When Pd dissolved in TiSi2 (space group Cmcm) (chemical potentials bounded by the elemental phases or spontaneous vacancy formation, competing compounds not considered) is calculated with DFT-r2SCAN (remark: this method missed its lab check), the Q (V_Ti mechanism, equilibrium, Ti-rich, from the most stable site) is 10.55 eV, the equilibrium activation energy Q for diffusion via Si vacancies in the Ti-rich limit, measured from its lowest-energy site is 1.41 eV, the equilibrium activation energy Q for diffusion via Ti vacancies in the Si-rich limit, measured from its lowest-energy site is 7.02 eV and the Q (V_Si mechanism, equilibrium, Si-rich, from the most stable site) is 2.11 eV.

We ran PBEsol on r2SCAN geometries on La dissolved in RuTi (space group Pm-3m) (chemical potentials bounded by the elemental phases or spontaneous vacancy formation, competing compounds not considered) (remark: the same calculation in r2SCAN missed its lab check; this route is in doubt) and found that its equilibrium activation energy Q for diffusion via Ti vacancies in the Ru-rich limit, measured from its lowest-energy site is 4.32 eV and its Q (V_Ti mechanism, equilibrium, Ti-rich, from the most stable site) is 5.83 eV.